Simulation summary

[DFT-r2SCAN] YNiTl (P-62m, No. 189), interstitial H: E_bind (single H interstitial) = 0.87 eV, effective volume of one added hydrogen atom = 2.0 Å³, Δμ_tot of the cell upon incorporation of a single H atom = 0.00 μ_B